Simulation summary

the 3rd TS of Ga-As scission in GaAs wet etching (etchant HF, water solvent, cluster model Ga(OH)2(H2O)-AsH2) (3 further explicit waters, etchant at 1 mol/L, a path on which the metal first binds the new group; at this point: Ga-As breaks) was studied in ωB97M-V/SMD//B3LYP-D4, where its Ga(central)–As(leaving) Wiberg index equals 0.29, its IAO net charge q(Ga) of the central atom equals 1.32 e and its charge of the departing As atom in the intrinsic atomic orbital basis equals 0.22 e.

An In atom (bonded to 5 O; 3.65 Å from the defect) at interstitial H (charge -1; as H on metal; nearest metals Zn at 1.7 Å, Zn at 1.9 Å, Zn at 2.1 Å, Ga at 2.7 Å and Zn at 2.7 Å) in amorphous InGaZnO4 of low density (5.53 g/cm³) was studied in r2SCAN (remark: not checked against measurements; a learned potential made the glass; usually not the lowest form at this charge; without the cell's charged background, about 0.2 eV higher per unit of positive charge; with the core hole its sign may differ), where its initial-state In 1s core-level binding energy shift relative to the In average in the defect-free film equals -0.41 eV and its initial-state ΔBE(In 1s) vs. the same atom without the defect equals -0.07 eV.

A C atom (in a molecule with no bond to the surface; bonded to 3 H and C; one of 4 alike) of intact adsorbed SiH2(NEt2)2 on amorphous SiO2 surface at a coverage of 4.1 Si-CH3 groups per nm² (coverage 0.69 per nm²) was studied in r²SCAN ΔSCF on r²SCAN+rVV10 geometries (remark: its lab check passed, but had no case like this; one small patch, and a learned potential made the glass), where its C 1s BE (vs. E_vac of the adsorbate-free surface, one-point calibration to experiment) equals 289.10 eV.

S on O's site in alpha-Al2O3 (R-3c) (net spin 1 μB at charge +3 and 0 μB at charge +2, in a metastable form at charge +3) was studied in HISS (remark: one charge is never the lowest (negative U); such values missed their lab check), where its E_em for electron capture at q = +3 (vertical, if radiative) equals 6.42 eV and its E_abs for hole photoemission to the valence band from q = +3 (vertical) equals 3.03 eV.

The etch step (*Si)GeCl3 → *SiCl + GeCl2(g) (GeCl2 leaving; once the site has reacted with 2 HCl) on Si0.5Ge0.5(100)-(2×1), with one Cl on each dimer atom (at the Ge that starts bonded to Cl at 2.15, Cl at 2.16, Cl at 2.16 and Si at 2.45 Å, whose 2.16 Å bond breaks, whose 2.45 Å bond breaks, 1.22 nm² cell) was studied in r²SCAN+rVV10 (remark: includes the strain of a crowded layer; one random arrangement of the alloy), where its μ_⊥(TS) − μ_⊥(initial surface) per cell, positive toward the vacuum equals 0.01 e Å, its TS Hirshfeld charge (reacting Si atom) equals 0.07 e, its TS Hirshfeld charge (reacting Ge atom) equals 0.28 e and its TS Hirshfeld charge (reacting Cl atom) equals -0.07 e.

the gas-phase abstraction reaction of H atoms with WF5 to give WF4 and HF was studied in r²SCAN-D4//ωB97X-D3(BJ) (remark: the same calculation in ωB97M-V missed its lab check on activation energies; spin-contaminated; strong spin-orbit coupling is left out), where its H(TS) − H(separated reactants) at 298 K on the singlet (S = 0) surface equals 29.9 kJ/mol.

Within RPBE//rev-vdW-DF2, the reaction Ru(hfac)2(CO)2* → Ru(hfac)2(CO)* + CO* on Ru(0001) (hfac: hexafluoroacetylacetonate) (remark: the top lies below the separated reactants or products) is found to have an E_TS − E(gas-phase reactant) of 0.56 eV.

The Hf vacancy in hafnon (HfSiO4) (net spin 1 μB at charge -3 and 0 μB at charge -4) was studied in r2SCAN (remark: one charge is never the lowest (negative U); less sure for a partly filled level; such values missed their lab check), where its Franck–Condon relaxation energy in charge state -3 after a vertical transition from charge state -4 equals 0.51 eV, its mean number of phonons emitted (Huang–Rhys factor) on relaxing in charge state -3 from the charge -4 geometry equals 10, its effective phonon energy at charge -3, -3/-4 configuration coordinate equals 29 meV, its Franck–Condon relaxation energy in charge state -4 after a vertical transition from charge state -3 equals 0.57 eV, its mean number of phonons emitted (Huang–Rhys factor) on relaxing in charge state -4 from the charge -3 geometry equals 12 and its effective phonon energy at charge -4, -3/-4 configuration coordinate equals 32 meV.

the gas-phase reaction Zr(NHMe)(NMe2)3 → Zr(NMe2)3 + NHMe was studied in PBE0-D3(BJ), where its Zr-N bond length to the leaving ligand in the reactant equals 2.052 Å, its total Wiberg-Mayer bond index to the leaving ligand equals 0.99, its relaxed force constant of the dissociating bond equals 277 N/m, its sum of Bader atomic charges over the leaving ligand in the reactant equals -0.60 e and its non-ZPE-corrected dissociation energy to fragments in their unrelaxed geometries equals 411 kJ/mol.

B on Si's site next to interstitial Na in diamond cubic Si (Fd-3m) (charge 0) was studied in r2SCAN (remark: such values missed their lab check; one k-point can split like atoms by about 0.3 eV; the frozen core may make Si's shifts 10 to 20% too large), where its initial-state chemical shift of the Si 2p binding energy with respect to the defect-free host, averaged over 3 atoms located 2.1 Å from the center of the defect equals 0.09 eV, its initial-state chemical shift of the Si 2p binding energy with respect to the defect-free host, averaged over 3 atoms located 3.1 Å from the center of the defect equals 0.24 eV, its Si 2p E_B(defective) − E_B(pristine) in the initial-state picture for an atom 3.2 Å from the defect centre equals -0.06 eV, its initial-state chemical shift of the Si 2p binding energy with respect to the defect-free host, averaged over 3 atoms located 3.6 Å from the center of the defect equals 0.14 eV, its Si 2p E_B(defective) − E_B(pristine) in the initial-state picture for an atom 4.0 Å from the defect centre equals -0.06 eV and its initial-state chemical shift of the Si 2p binding energy with respect to the defect-free host, averaged over 3 atoms located 4.8 Å from the center of the defect equals -0.09 eV.

Within PBE0-D3(BJ)/SMD//B3LYP-D4, Si–N bond cleavage by HF2⁻ at Si(NH2)2-NH in the Si(NH2)2NH(SiH2NH)2 ring (silicon nitride cluster model) in aqueous solution (3 further explicit waters, etchant at 1 mol/L, associative path) (remark: this method missed its lab check; ωB97M-V's Si-N barriers are far below those from measured etch rates) is found to have an overall free-energy barrier ΔG‡ (25 °C, largest climb from the reactants or any earlier minimum) of 44.9 kJ/mol and a lg(k/s⁻¹) per bond from Eyring theory at 25 °C and c(etchant) = 1 mol/L of 4.9.

An F atom (bonded to Ti; one of 2 alike) of intact adsorbed TiF4 on pristine iridium (111) substrate (coverage 0.98 per nm²) was studied in RPBE ΔSCF on r²SCAN+rVV10 geometries (remark: not checked against measurements), where its F 1s binding energy shift relative to F bonded to Ti in gas-phase TiF4 (work function of the adsorbate-free surface added) equals -3.97 eV.

Within LAK + Boltzmann transport with a constant relaxation time, cubic Hg4Pt (Im-3m) (r2SCAN structure) (remark: the same calculation in r2SCAN missed its lab check on Hall coefficients for a constant mean free path) is found to have an ordinary Hall effect (OHE) coefficient at 295 K (weak field, negative for electrons) of 22.3 ×10⁻¹⁰ m³/C.

Within PBEsol, polar Pca2₁ ZrO2 with cation-site fractions of 3.12% Gd and 3.12% Nb (stress-free, one quasi-random Zr30GdNbO64 cell, uniform polarization reversal with the polar and spacer layers swapping roles) (remark: not checked against measurements) is found to have a ΔE between final and initial polarization states, E_final − E_initial, with dopants kept on their original sites of 0.2 meV per formula unit and a spontaneous polarisation along c, taken as half the switched charge of 54.1 μC/cm².

Within PBE0-D3(BJ)//ωB97X-D3(BJ), the reactant complex of the gas-phase oxidative addition Ru(CH3)Cp(CO) + NH3 → RuH(CH3)(NH2)Cp(CO) (singlet) (remark: not checked against measurements) is found to have an enthalpy relative to the separated reactants at 298 K of -114.5 kJ/mol.

Within LDA, Gd-doped anatase TiO2 with 1 Gd on the Ti sublattice and 1 H at interstitial sites per 8 f.u. (lowest arrangement found, stress-free, space group P1) (remark: not checked against measurements; 4f levels left out) is found to have a calculated band-gap energy of 2.36 eV.

F on O's site next to a vacancy of Hf in HfO2 (Pca21) (in its lowest form at each charge) was studied in DD-r²SCAN (remark: not checked against measurements), where its minimum principal component of the elastic dipole tensor, charge state -1, Fermi level at the valence band maximum (positive for expansion) equals -1.9 eV, its intermediate principal double-force moment of the defect (elastic dipole, positive = expansive), charge -1, Fermi level at the top of the valence band equals 7.7 eV and its largest principal value of the elastic dipole tensor in charge state -1 with the Fermi level at the VBM (positive for lattice expansion) equals 15.1 eV.

The 13 O atoms (those within 4 Å of the defect) at an O vacancy (charge 0; the missing O was bonded to 3 In and 1 Zn; nearest metals In at 1.8 Å, In at 2.0 Å, Zn at 2.1 Å, In at 2.6 Å and Ga at 3.3 Å) in a-InGaZnO (In:Ga:Zn = 2:1:1) was studied in r2SCAN (remark: not checked against measurements; a learned potential made the glass), where its mean initial-state chemical shift in O 1s binding energy with respect to the same sites in the defect-free host equals 0.07 eV.

An unsupported Ø 0.47 nm nanowire with [111] axial orientation, made of cubic Ag (Fm-3m) (7 atoms per repeat, 300 K, current along the wire) was studied in PBEsol on rescaled r²SCAN geometries (remark: not checked against measurements; very sensitive to the Fermi level; run without spin, though it may be magnetic), where its Sharvin conductance at a Fermi-level offset of -0.2 eV equals 2.08 G₀, its Sharvin conductance at a Fermi-level offset of -0.1 eV equals 2.00 G₀, its Sharvin conductance at a Fermi-level offset of +0.1 eV equals 0.977 G₀ and its Sharvin conductance at a Fermi-level offset of +0.2 eV equals 0.274 G₀.

hexagonal CdMg3 (P63/mmc) (r2SCAN structure) was studied in r2SCAN, where its ballistic conductance per unit area across the (0001) plane equals 0.480 ×10¹⁵ S/m², its ballistic conductance per unit area across the (10-10) plane equals 0.523 ×10¹⁵ S/m², its ballistic conductance per unit area across the (11-20) plane equals 0.540 ×10¹⁵ S/m² and its ballistic conductance per unit area across the (10-11) plane equals 0.528 ×10¹⁵ S/m².

ScCuSi (Pnma) (r2SCAN structure, axes b < a < c) was studied in LAK + Boltzmann transport with a constant mean free path (remark: not checked against measurements), where its relative resistivity change in a transverse magnetic field (orbital effect, averaged over three axes, B times mean free path of 100 T nm) equals 2.7 %, its relative resistivity change in a transverse magnetic field (orbital effect, averaged over three axes, B times mean free path of 1000 T nm) equals 62 %, its longitudinal orbital magnetoresistance Δρ/ρ at Bℓ = 100 T nm, averaged over three axes equals 0.78 % and its longitudinal orbital magnetoresistance Δρ/ρ at Bℓ = 1000 T nm, averaged over three axes equals 10 %.

The removal of one surface atom as NO(g) on O/TiN(100) with 11.2 O atoms nm⁻² adsorbed on the originally clean surface (0.71 nm² cell) was studied in RPBE//r²SCAN+rVV10 (remark: not checked against measurements; a rebuilt layer, which a real surface needn't reach; an upper bound; the slab may be too thin), where its removal energy of the most easily removed site found, with surface species providing any ligands equals 4.72 eV.

w-ZnO with 4.17% In and 2.08% compensating vacancies on the cation sublattice (stress-free, one quasi-random Zn45In2O48 cell, single domain) was studied in r2SCAN (remark: the same calculation in r2SCAN+rVV10 missed its lab check), where its piezoelectric charge coefficient (d33) equals 22.4 pm/V, its piezoelectric charge coefficient (d31) equals -8.7 pm/V, its piezoelectric charge coefficient (d15) equals -13.2 pm/V and its d33,f (clamped film, along c) equals 12.01 pm/V.

Within scalar-relativistic r²SCAN, an isolated F⁰–As⁰ atom pair (lowest electronic state found, classical scattering by the repulsive part of the potential, F striking As at rest, by laboratory energy) (remark: not checked against measurements) is found to have a nuclear stopping cross-section ε_n at an incident energy of 125 eV of 103 eV Å², a nuclear stopping cross-section ε_n at an incident energy of 376 eV of 189 eV Å², a nuclear stopping cross-section ε_n at an incident energy of 1254 eV of 297 eV Å² and a nuclear stopping cross-section ε_n at an incident energy of 3761 eV of 402 eV Å².